With BEEF-vdW, we obtain for a rock-salt DyS(110) slab (3.9 Å film) (remark: not the ground state) a magnetic moment of 2.17 μB/atom.
With r2SCAN+rVV10, we obtain for a FeRh5Ga4(110) slab (space group P4/mmm) (8.4 Å film) an E_vac − E_F of 4.97 eV.
Calculations on a slab cut parallel to the (001) plane of ScZrBi (about 8 Å thick (on the ordered crystal's own axes), with Li for the outermost Sc) with mTASK yield an E_vac − E_F of 3.37 eV.
With DFT-r2SCAN, we obtain for Sc2RhGa3 (space group P63/mmc) (remark: doubtful: the average over energy may be far from the value at the Fermi level itself, and can even change the other way) a DOS near E_F (about ±0.4 eV) of 0.544 states/eV per atom.
Calculations on the (10-10) surface of FrRb2Br3 (space group P-3m1) (4.3 Å film) with DFT-r2SCAN yield an ionisation energy of 5.34 eV.
Calculations on the Mn_Sn defect in NiAs-type SnCu (space group P63/mmc) (1 in 16) with v2-sregTM yield a DOS near E_F (about ±0.4 eV) of 0.332 states/eV per atom, a near-E_F spin polarization of -5.37 %, a total spin moment per cell of 4.568 Bohr magnetons and a max. atomic spin moment m_s of 4.141 Bohr magnetons.
With rev-vdW-DF2, we obtain for TaNbSn3S7Se3 (space group Cm) a ΔE_f of -0.66 eV per atom.
With r2SCAN+SOC, we obtain for TaMo2 (space group P4/mmm) a ΔE_f of -0.17 eV per atom.
Calculations on NaAlSe2 (space group C2/c) with HSEsol yield a calculated energy gap of 3.48 eV.
With HSEsol, we obtain for the neutral Pd_i defect in PdNi3Se6 (space group R3) (30-atom cell) a DOS near E_F (about ±0.4 eV) of 0.445 states/eV per atom.
With mBJ, we obtain for the As_P defect (site 3 of 3) in InAl2P3 (space group Cc) (1 in 24) a calculated largest gap near E_F of 2.395 eV and a calculated occupied-unoccupied gap of 2.395 eV.
With WC, we obtain for a ScPtGe(001) slab (space group Pnma) (3.7 Å film) (remark: doubtful: it includes the strain energy of another functional's geometry) a surface energy of 1.74 J m⁻².
Calculations on FePtPd2Ni4 (space group Pmmm) with DFT-r2SCAN yield a DOS near E_F (about ±0.4 eV) of 0.916 states/eV per atom, a near-E_F spin polarization of -62.40 % and a max. atomic spin moment m_s of 3.249 Bohr magnetons.
With DFT-PBEsol, we obtain for the (110) surface of Mg3IrAu2 (space group P4/mmm) (8.8 Å film) a surface energy of 1.33 J m⁻².
With SevenNet-l3i5 (machine-learned potential), we obtain for BiNbO4 (space group P-1) a ΔE_f of -2.05 eV per atom.
Calculations on a ZrAuIn(11-20) slab (space group P63mc) (4.6 Å film) with DFT-PBEsol yield a surface energy of 1.34 J m⁻².
Calculations on the neutral Vac_Hf defect in HfZr2N (space group Immm) (36-atom cell) with DFT-PBEsol yield a DOS near E_F (about ±0.4 eV) of 0.668 states/eV per atom.
With PBEsol+DMFT, we obtain for the Bi_V defect (next to 6 Se) in Hf3V2Se9Te (space group P3m1) (1 in 6) a max. long-lived d moment (PM state) of 1.312 Bohr magnetons and a maximum equal-time d-shell moment of 2.182 Bohr magnetons.
Calculations on NaPoSe2 (space group I41/amd) with PET-MAD-S 1.6 (machine-learned potential) yield an atomic volume of 27.0 Å³/atom.
Calculations on a slab cut parallel to the (11-20) plane of BaSrCuGe (about 9 Å thick (on the ordered crystal's own axes), with Li for the outermost Ba) with DFT-r2SCAN yield a DOS near E_F (about ±0.2 eV) of 0.418 states/eV per atom, a near-E_F spin polarization of -2.55 % and a max. atomic spin moment m_s of 0.038 Bohr magnetons.
With DFT-PBEsol, we obtain for a Mg3PdAl3Ge2(10-10) slab (space group P-62m) (11.7 Å film) a calculated energy gap of 0.00 eV.
Calculations on a (010) film of Li2TlCl3 (about 8 Å thick (on the ordered crystal's own axes), with Cs for the outermost Tl) with DFT-r2SCAN yield a calculated energy gap of 4.75 eV.
With DFT-r2SCAN, we obtain for a CdSnAsSb(11-20) slab (space group R3m) (8.9 Å film) a surface energy of 0.48 J m⁻².
Calculations on Al2GeTe (space group I-42d) with BEEF-vdW yield a ΔE_f of -0.19 eV per atom.
Calculations on the neutral Vac_Fe defect in Ba3Fe2BiO9 (space group P-3m1) (30-atom cell) with r2SCAN+rVV10 yield a DOS near E_F (about ±0.4 eV) of 0.279 states/eV per atom, a near-E_F spin polarization of 26.26 %, a total spin moment per cell of 10.06 Bohr magnetons and a max. atomic spin moment m_s of 3.384 Bohr magnetons.
Calculations on a LaY4As5(110) slab (space group C2/m) (7.8 Å film) with DFT-PBEsol yield an ionisation energy of 4.03 eV.
Calculations on a free-standing 2D crystal of ScSe2 (space group P-1) (2 layers) with rVV10 yield an ionisation energy of 6.16 eV.
Calculations on Au4ZnGe (space group Fddd) with HSEsol yield a calculated energy gap of 0.00 eV.
Calculations on a Hf3Co2Au3(10-10) slab (space group P-62m) (6.0 Å film) with N12 yield an E_vac − E_F of 3.64 eV.
Calculations on CuSbSe (space group Pmn21) with v2-sregTM yield a DOS near E_F (about ±0.2 eV) of 0.347 states/eV per atom.
With DFT-PBEsol, we obtain for Mg2AuAg (space group Fm-3m) a DOS near E_F (about ±0.4 eV) of 0.273 states/eV per atom.
With MEAM (force field), we obtain for a MnFe4Co(11-20) slab (space group P3m1) (4.9 Å film) a surface energy of 2.18 J m⁻².